Calculated properties

## In$_3$AlGaP$_5$ (indium aluminum gallium phosphide) in No. 6
GFN1-xTB (tight binding) results
energy of mixing from In3Al2P5 and In3Ga2P5 in the R3m structure: -12.86 meV/atom